Simulation summary

A C atom (in COS; bonded to O and S, and to C of the surface) of reacted COS (turned into C2H3OS (with CH3 from the slab, on Si)) on trimethylsilylated α-cristobalite SiO$_2$(101) (2.4 OSiMe3/nm², 2.4 OH/nm²) (areal coverage of 0.61 per square nanometer) was studied in r²SCAN ΔSCF on r²SCAN+rVV10 geometries (remark: its lab check passed, but had no case like this; one of several forms of this termination; other products may be lower; less sure, as electrons probably drifted into a level that the hole pulls down), where its C 1s core ionization energy (relative to the vacuum level of the surface with no adsorbate, calibrated using one experimental peak) equals 292.66 eV.
A C$_{\mathrm{As}}$ center in Al$_2$SbAs in P-4m2, No. 115 (ordered alloy) was studied in HSE06 (remark: not checked against measurements), where its highest stable charge q equals 0.00 e and its lowest stable net charge equals -1 e.
A K$_{\mathrm{Mg}}$ center in MgZn$_7$Se$_8$ in F-43m, No. 216 (ordered alloy) was studied in DD-RSH-CAM, where its shortest K–Se bond length, q = +3 equals 2.92 angstrom, its off-center displacement of K (charge state +3) equals 1.49 angstrom, its shortest K–Se bond length, q = +1 equals 2.88 angstrom, its off-center displacement of K (charge state +1) equals 1.17 angstrom, its shortest K–Se bond length, q = 0 equals 2.82 angstrom and its off-center displacement of K (charge state 0) equals 0.83 angstrom.
Within rev-vdW-DF2, the surface reaction TiBr$_4$* + SiI$_3$* → TiBr$_3$* + SiBrI$_3$* on an Si/Ti-terminated (131) slab of the C54 polymorph of TiSi$_2$ (axes a < b < c) (remark: a reactant or product has no intact minimum; further bonds break past the saddle) is found to have a Ti-Br bond length in the transition state (breaking bond) of 3.81 angstrom, a length of the forming Br-Si bond in the transition state of 3.31 angstrom, a ν‡ (magnitude of the imaginary frequency, fixed slab) of 47 cm^-1, a Bader charge on the adsorbate in the transition state (net) of -1.31 e and a change in forward activation energy on including zero-point energy of -0.01 eV.
Within r²SCAN molecular dynamics, the recoil ejection of AlBr from the surface of clean Al(111) + 4.8 Br/nm² (AlBr kicked as a unit along the outward surface normal, shared ligands included, bound by 7 Al-Al and 1 Br-Al bonds, Al 3.38 Å below the topmost atom, 0.83 nm² supercell, T = 0 K, one 3.276 eV recoil trajectory) is found to have an increase in potential energy at t = 249.22 fs of 2.49 eV, an increase in potential energy at t = 331.03 fs of 2.81 eV and an increase in potential energy at t = 416.74 fs of 2.75 eV.
Within harmonic transition-state theory on optB88-vdW//rev-vdW-DF2, the reaction MoOCl4* → MoCl4* + O* on Si-terminated tetragonal MoSi2(112) precovered with 7.3 H per nm² (1.24 nm² cell) (remark: the same calculation in rev-vdW-DF2 missed its lab check on clean surfaces' barriers; the layer rearranges into a higher form than its reference, and a lower one may exist; the barrier may be too high, as the path starts above the reactants' lowest state; the surface itself rearranges; may be too fast, as any rise to the separated fragments isn't counted) is found to have a 200 °C forward rate constant, log10(k/s⁻¹) of 0.0, a 300 °C forward rate constant, log10(k/s⁻¹) of 2.1 and a 400 °C forward rate constant, log10(k/s⁻¹) of 3.6.
W substituting for Ni at the (101) twin boundary in MnP-type NiSi (one solute atom per 1.01 nm²) was studied in RPBE (remark: not checked against measurements), where its E$_{seg}$,min (from a substitutional site in bulk NiSi, negative if bound) equals -0.15 eV.
The recoil ejection of Ga from the surface of GaN(0001) covered with ¾ F per top-layer Ga (kick along the outward normal to Ga, 3 Ga-N and 2 Ga-F bonds to the surface, 1.78 Å below the highest atom, 1.05 nm² cell at 0 K) was studied in r2SCAN, where its mean length of its Ga-N bonds to the surface before the kick equals 1.96 angstrom, its mean length of its Ga-F bonds to the surface before the kick equals 2.20 angstrom, its initial Bader charge of the Ga recoil atom equals 1.74 e, its mean Bader charge ⟨q_F⟩ of its bonding partners before the recoil equals -0.76 e and its mean Bader charge ⟨q_N⟩ of its bonding partners before the recoil equals -1.57 e.
Within r2SCAN, hafnium at the Σ13 (320)[001] symmetric tilt boundary of face-centered cubic Cu (substituted for the most compressed Cu atom, one solute atom per 0.69 nm² of grain boundary) (remark: this method missed its lab check) is found to have a segregation energy ΔE$_{seg}$ from a bulk Cu substitutional site (negative if bound) of 0.16 eV.
Within HSE06, a Cu$_{\mathrm{i}}$ center in Al$_4$Sb$_3$As in P-43m, No. 215 (ordered compound, μ$_i$ set to the pure elements) (remark: a lower state may be missing; not checked against measurements) is found to have an energy of defect formation with the Fermi level at the gap centre of 0.97 eV, a most stable charge state with the Fermi level at midgap of 1 e, a formation energy (charge +1, Fermi level at VBM) of 0.26 eV and a formation energy (charge 0, Fermi level at VBM) of 1.52 eV.
Within RPBE on rescaled rev-vdW-DF2 geometries, outward H diffusion at the (111) facet of ferromagnetic Ni (least strongly bound atom of the H adlayer (14.7 nm⁻², 7 per cell), from its lowest-energy site within 2.15 Å below the surface to its lowest-energy adsorption site, other adatoms remaining on the surface) (remark: not checked against measurements; the saddle leads to a state with another adatom moved) is found to have a ZPE-uncorrected overall barrier of 0.16 eV.
interstitial O in amorphous In-Ga oxide (In:Ga = 1:2) was studied in HSE06 (relaxed in HSE06) (remark: a learned potential made the glass; not checked against measurements; it may sooner change its charge at some sites; a lower hop is often missed), where its standard deviation over sites of the lowest single-hop barrier (charge -2, the spare oxide ion moves on) equals 0.31 eV.
Within HISS, V_O + S near the interface of a-Al$_2$O$_3$ on a-InGaZnO$_4$ (0.2 angstroms inside the InGaZnO$_4$ (amorphous) from interface 1) (remark: one site in one model; a metastable level in HSE06; its depth differs with its charge; the same calculation in HSE06 missed its lab check) is found to have a +3/+2 trap level above the valence band edge of amorphous InGaZnO$_4$ of 1.75 eV.
Within r²SCAN-D4//rev-vdW-DF2, solid Re(C9H18N)O3 (C9H18N has SMILES CC1(C)CCCC(C)(C)[N-]1) (molecular crystal, space group Pnma, 4 formula units per primitive cell) (remark: the same calculation in rev-vdW-DF2 missed its lab check on differences between like compounds) is found to have a static sublimation energy without vibrational contributions of 104.8 kJ/mol, an enthalpy change on sublimation at 298 K of 100.4 kJ/mol and a change in D4 dispersion energy on sublimation (static, gas minus crystal) of 59.2 kJ/mol.
an N vacancy near the interface of Al2O3 on Al0.25Ga0.75N(0001) (6.1 Å into the Al0.25Ga0.75N from interface 2, the N face, (000-1), of Al0.25Ga0.75N against Al2O3, at a site bonded to 4 Ga) was studied in HSE06 (remark: one site in one model; this method missed its lab check; includes rebonding), where its mass-weighted displacement ΔQ between charge states +1 and -1 equals 9.0 amu^½ Å.
Within r²SCAN with half a core hole, an O atom (neighbours Ga at 1.83 Å (which has 5 O), Ga at 1.85 Å (4 O), Zn at 1.99 Å (4 O)) in gallium zinc oxide (amorphous, 2 Ga per 1 Zn) (no defects, quench #4, broadening = 1 eV, energy calibrated to expt. ZnO peak) (remark: not checked against measurements; a learned potential made the glass) is found to have a X-ray absorption cross-section σ at O K-edge peak 1 of 3 of 0.83 Mb, an absolute height of the 2nd of 3 peaks in the oxygen K-edge absorption spectrum of 1.24 Mb and an O K-edge absorption cross section at the 3rd of 3 peaks of 0.54 Mb.